formula, case, functional, remark, harm. freq. [cm^-1]
α-cristobalite SiO2(101) with a single-silanol density of 4.9 nm⁻², "band of the O-H stretch of hydrogen-bonded OH bonded to Hf and Si (one mode per cell) at the reacting site after the step O-HfCl3* + H2 → O-HfHCl2* + HCl (earlier: HfCl4 binds at O-H and loses Cl as HCl), A_cell = 1.6 nm²", PBEsol, such values missed their lab check in r2SCAN+rVV10; the product may have lower forms, 3202